r2SCAN+SOC predicts that tetragonal N1 O1 Sc1 V1 (space group P4/mmm) has a largest spin moment on one atom of 2.327 μB and a largest orbital moment on one atom, in size of 0.025 μB.
GGA-PBEsol predicts that tetragonal Cl4 Cu1 Sr1 (space group I4/mcm) has a largest spin moment on one atom of 0.467 μB.